DFT results

intermetallic Pd3PtZn4 [I4/mmm, tetragonal] / r²SCAN / formation energy per atom -0.61 eV per atom